Simulation summary

r²SCAN gives Nb2V3B6 (No. 65) an average interband contribution to Im(ε) in the 800–2500 nm range of 37.
r2SCAN+rVV10 predicts that Rb3Sn4Br12 (No. 204) has an average interband contribution to Im(ε) in the 800–2500 nm range of 0.10.
r²SCAN gives SrAgGaAl2 (No. 44) an average interband contribution to Im(ε) in the 800–2500 nm range of 19.
r²SCAN predicts that CsIr2As2 (No. 139) has an average interband contribution to Im(ε) in the 800–2500 nm range of 3.3.